Computed values

r2SCAN+rVV10 predicts that the band of the umbrella of CH3 bonded to two Si (mixed with the rock of CH3 bonded to two Si; one mode per cell) at the reacting site after the step SiMe3(NMe2) → SiMe3* + NMe2* on bare β-Si3N4(0001) (1.5 nm² cell) (remark: the product may have lower forms) has a relative contribution of the named vibration to the band of 56 %.